| Crystal | System | Functional | Result |
|---|---|---|---|
| bare Cu(111) | reaction C2H5* → C2H4 + H* at a full inhibitor layer of iodoethane (bound by EtI → C2H5* + I*; 2.7 per nm²), 1.48 nm² cell | r²SCAN+rVV10 | d_TS(C–H) of the bond cleaved in the reaction 1.65 angstrom; smallest of the 3 scissile carbon–copper bond distances at the transition state 2.19 angstrom; longest carbon–copper distance in the transition state among the 3 such bonds broken in the reaction 2.44 angstrom; TS imaginary frequency (lower bound) 838 cm-1; E_a(with ZPE) − E_a(without ZPE) -0.15 eV |
| clean (110) surface of molybdenum | reaction HfCp(OMe)3 → C8H13HfO3* + H* (by C-H scission; HfCp(OMe)3 = (cyclopentadienyl)trimethoxohafnium), A = 1.12 nm² per cell | r²SCAN+rVV10 | d_TS(C–H) of the bond cleaved in the reaction 1.39 angstrom; TS imaginary frequency (lower bound) 773 cm-1; ZPE correction to E_TS (reference: separated reactants) -0.25 eV |
| clean (0001) surface of ruthenium | reaction C3H7O* → C3H6O + H* at a full inhibitor layer of isopropanol (bound by iPrOH → C3H7O* + ½ H2; 3.8 per nm²), A = 1.57 nm² per cell | r²SCAN+rVV10 | d_TS(C–H) of the bond cleaved in the reaction 1.79 angstrom; smallest of the 3 scissile oxygen–ruthenium bond distances at the transition state 2.14 angstrom; longest oxygen–ruthenium distance in the transition state among the 3 such bonds broken in the reaction 3.33 angstrom; TS imaginary frequency (lower bound) 470 cm-1; E_a(with ZPE) − E_a(without ZPE) -0.21 eV |